Computed values

Ag3CuPt6Ti2 in Cm, no. 8 | rev-vdW-DF2 (remark: doubtful: it includes the strain energy of another functional's geometry) | energy of mixing from TiPt3Ag2 and TiPt3Cu2 in the Cmmm structure: 13.59 meV/atom
VInMgCl6 in P312, no. 149, (11-20) slab, 9.5-Å-thick slab | DFT (PBEsol) | surface energy: 0.2 J/m²
Al4Ga2N5As in Cm, no. 8, neutral missing N atom (site 3 of 5), 24-atom supercell | r2SCAN meta-GGA | density of states within about 0.4 eV of the Fermi level: 0.126 states/eV per atom
Sc2CF2 in R-3m, no. 166, free-standing 2D crystal, 2L | rev-vdW-DF2 | electron affinity: 4.2 eV
GaAgBr2I2 in P1, no. 1, neutral missing Ag atom, 30-atom cell, μi = μi(pure element) | DFT-LDA (remark: doubtful) | formation energy: 0.7 eV
RbHgF2Br in P21/m, (010) surface, 9.7 Å film | SCAN+rVV10 (remark: doubtful: it includes the strain energy of another functional's geometry) | surface energy: 0.2 J/m²
LaCa2SbO6 in P21/c, no. 14, (001) slab, 12.3-Å-thick slab | HISS+SOC (remark: doubtful: the cells may differ in a second way, such as a distortion that only some of them made, so their differences needn't come from the stated change) | ionization potential: 5.7 eV
Pb2MgI6 in C2/m, no. 12, free-standing 2D crystal, 3L | HSE06+D3 | calculated smallest direct gap: 3.530 eV
YK3Cl6 in R-3, no. 148, Se substitutional on Cl, 1/24 substitution | r2SCAN meta-GGA | net spin moment of the cell: 1 μB | largest spin moment on one atom: 0.689 μB
WTi2 in P21/m, no. 11, (010) slab, 4.5-Å-thick slab | DFT (PBEsol) | calculated band gap: 0.0 eV
Cu4Au2Pt3 in C2/m, no. 12, (001) slab, 15.6-Å-thick slab | r2SCAN meta-GGA | mean distance to the nearest neighbour: 2.595 Å | distance between the film's outermost nuclei: 14.37 Å | shortest distance between two atoms: 2.508 Å
BiBa3O in Pm-3m, no. 221, In substitutional on Bi, 1/8 substitution | DFT (PBEsol) (remark: doubtful) | density of states within about 0.4 eV of the Fermi level: 0.529 states/eV per atom
Bi2TbLi3 in P-3m1, no. 164, (10-10) slab, 8.0-Å-thick slab | r2SCAN meta-GGA | surface energy: 0.9 J/m²
HgAlBSnO6 in R3, no. 146 | SCAN+rVV10 (remark: doubtful) | hole mass (harmonic mean over directions): 1.940 m_e
LiLa2FeO6 in R-3, In substituting for Li, 1 in 4 | vdW-DF (remark: not the ground state) | calculated widest gap near the Fermi level: 0.969 eV | calculated gap between filled and empty levels: 0.000 eV
TiLiRb2Cl6 in P-3m1, no. 164, neutral Ti self-interstitial, 30-atom supercell | r²SCAN+D3(BJ) | net spin moment of the cell: 5 μB | largest spin moment on one atom: 1.307 μB